Calculated properties

crystal; symmetry; theory; remark; E_mix (ref. Ba₂InTaO₆ and Sr₂InTaO₆, both P4/mmm) [meV atom⁻¹]
tetragonal ordered Ba₀.₅Sr₁.₅InTaO₆; No. 107; MACE-MPA-0 (machine-learned potential); doubtful: the cell and its end members may not have kept one structure; -0.267